We ran DFT-PBEsol on ScGaAl₂N₄ (P4mm) (-1% uniaxial strain along [001]) and found that its bulk modulus is 235 GPa.